Calculations on tetragonal hafnium nickel phosphide Hf₄Ni₃P₈ in P4̄m2 with PBEsol+DMFT yield a maximum dynamically screened moment of a d shell in the paramagnetic state of 0.043 Bohr magnetons and a max. d-shell μ_inst of 0.978 Bohr magnetons.
Calculations on an atomically thin sheet of monoclinic Sb₃ScSe₄Te₂ in Cm (N = 2 layers) with PET-OMat-S+D3(BJ) (machine-learned potential) yield a cleavage energy E_cl of 0.47 J/m^2.
With r²SCAN, we obtain for monoclinic Fe₄Ge₃La₄Si₅ in Cm a volume per atom of 18.3 Å³/atom.
Calculations on a (101̄0) slab of hexagonal magnesium germanide Mg₂Ge in P6̄2m (12.3 Å thick film) with r2SCAN+SOC yield a surface formation energy of 0.88 J/m^2.
Calculations on a neutral S monovacancy (site 4 of 7) in monoclinic Pt₃S₇SeSn in Cm (relative to the pure elements, supercell of 24 atoms) with r2SCAN+D3(BJ) yield a defect formation energy of 2.42 eV.
Calculations on Hf substituting for Ir in fcc Ir in Fm-3m (1 in 27) with r2SCAN+rVV10 yield a DOS within ~0.4 eV of E_F of 0.861 states/eV per atom.
With WC, we obtain for BaVF6 in R-3 a largest atomic spin magnetic moment of 0.921 Bohr magnetons.
With GGA-PBEsol, we obtain for hexagonal La₂CrAl₃ intermetallic in P6₃/mmc a volume per atom of 21.3 Å³/atom.
Calculations on rhombohedral indium gold cobalt antimonide In₂AuCoSb₂ in R3̄m with GGA-PBEsol yield an elastic tensor component C33 of 129.5 GPa, an elastic tensor component C44 of 28.78 GPa, a Poisson's ratio (Hill) of 0.354, a polycrystalline longitudinal sound velocity of 3.722 km s⁻¹, a S-wave velocity of the polycrystalline material of 1.770 km s⁻¹ and a Θ_D (elastic) of 212.0 K.
With GGA-PBEsol, we obtain for a neutral S vacancy in Yb2CdS4 in I41/amd (28-atom cell, from the pure elements) a defect formation energy of 1.12 eV.
Calculations on a neutral O monovacancy (site 3 of 8) in monoclinic BiO₄Te in Cc (24-atom host supercell) with r²SCAN yield a maximum displacement of a host atom from its unrelaxed position of 0.444 Å.
With GGA-PBEsol, we obtain for a neutral Cu-on-Ag antisite (site 1 of 3) in Ag3CuIn8 in P422 (24-atom cell) a DOS within ~0.4 eV of E_F of 0.376 states/eV per atom.
With HSE06, we obtain for a neutral Ru monovacancy in rhombohedral lanthanum ruthenium silicide La₂RuSi in R3m (relative to the pure elements, supercell of 28 atoms) (remark: doubtful: it includes the strain energy of another functional's geometry) a defect formation energy of 1.81 eV.
Calculations on a (010) slab of monoclinic magnesium cadmium telluride Mg₂CdTe₃ in Cc (6.8 Å thick film) with HSE06 yield an ionization energy of 6.13 eV.
Calculations on a (101̄0) slab of rhombohedral BaPd₂Ga intermetallic in R3̄m (7.6 Å thick film) with r²SCAN yield a work function φ of 3.13 eV.
Calculations on a Cu atom occupying a Mg lattice site in wolframite-type MgO₄W (25% Cu-doped) with r2SCAN+D3(BJ) yield a total magnetization of the cell of 1 Bohr magnetons and a largest atomic spin magnetic moment of 0.724 Bohr magnetons.
Calculations on rhombohedral S₃SiSn in R3c with rev-vdW-DF2 (remark: doubtful) yield a CBM effective mass of 0.79 m₀.
Calculations on Hf5SSe9 in Cm with r2SCAN+D3(BJ) yield an orientationally averaged effective hole mass (harmonic average) of 0.564 m₀.
With r2SCAN+D3(BJ), we obtain for a neutral Ta monovacancy (next to 4 Se and 2 Te) in monoclinic Mo₂Se₇Ta₂Te in Pm (24-atom host supercell) an average outward breathing displacement of the defect's nearest neighbours of -0.005 Å and a maximum displacement of a host atom from its unrelaxed position of 0.297 Å.
With r2SCAN+D3(BJ)-ATM, we obtain for tetragonal As₄Sc₅Se in I4/m a ΔE_f of -1.73 eV/atom.
With vdW-DF3-opt1, we obtain for an Y atom occupying a Ba lattice site in tetragonal barium zirconium oxide BaZrO₃ in I4/mcm (sublattice concentration 1/8) (remark: doubtful: it includes the strain energy of another functional's geometry) a substitutional energy of 1.41 eV.
With GGA-PBEsol, we obtain for a (110) slab of tetragonal Ti₂NiAu intermetallic in P4mm (11.1 Å thick film) a surface formation energy of 1.78 J/m^2.
With N12, we obtain for cubic tin mercury sulfide SnHg₃S₄ in P4̄3m a volume per atom of 27.5 Å³/atom.
With HSE06, we obtain for a (110) slab of cubic lithium scandium palladium germanide LiScPdGe in F4̄3m (4.4 Å thick film) a calculated VBM–CBM gap of 0.00 eV.
With r2SCAN+rVV10, we obtain for NiSe4S2F2 in Cm an orientationally averaged effective hole mass (harmonic average) of 0.911 m₀.
Calculations on a Pb atom occupying a Ga lattice site (next to 6 Ga and 6 Ta) in trigonal tantalum molybdenum gallium carbide Ta₃MoGa₂C₂ in P3m1 (sublattice concentration 1/8) with optB88-vdW yield a DOS within ~0.4 eV of E_F of 0.440 states/eV per atom.
Calculations on a (110) film of CaP3 (about 11 Å thick, with Sb for the outermost P) with GGA-PBEsol yield an average nearest-neighbor distance of 2.411 Å, a thickness d from the bottommost to the topmost atom of 10.39 Å and a distance from a substituted site to the nearest host atom in the film of 2.514 Å.
Calculations on a P atom occupying an O lattice site in zircon-type LuO₄V (sublattice concentration 1/24) with r²SCAN yield a substitutional energy of 7.12 eV.
With MS0, we obtain for a (010) slab of orthorhombic NbW₂Mo intermetallic in Immm (6.7 Å thick film) a DOS within ~0.2 eV of E_F of 0.974 states/eV per atom.
With r²SCAN, we obtain for a (100) slab of tetragonal Ca₂Zn₃ intermetallic in P4/mbm (7.0 Å thick film) a surface formation energy of 0.64 J/m^2.
Calculations on weissbergite (S₂SbTl) in P1̄ with GGA-PBEsol yield a calculated minimum direct band gap of 1.068 eV. As measured, it has a smallest direct gap of 1.69 eV (300 K, reflectivity).
With r²SCAN, we obtain for neutral Zn on the Hf site (site 1 of 2) in hexagonal hafnium zinc indium carbide Hf₄ZnInC₂ in P6̄m2 (32-atom host supercell) an average outward breathing displacement of the defect's nearest neighbours of 0.063 Å and a maximum displacement of a host atom from its unrelaxed position of 0.113 Å.